DFT results

SnC6Si [Amm2, No. 38] | PET-OMAD-S (machine-learned potential) | E_form: 0.77 eV per atom
TaPt2S3Se3 [Cm, No. 8] | rev-vdW-DF2 | E_form: -0.56 eV per atom
SrAuS2 [R-3m, No. 166] | DFT (PBEsol) (remark: doubtful: the cell's symmetry or starting geometry may have kept it from a lower structure) | E_form: -0.82 eV per atom
Ge3SSe2Te3 [P3m1] | PET-OMat-S (machine-learned potential) (remark: doubtful: it includes the strain energy of another functional's geometry) | E_form: 0.00 eV per atom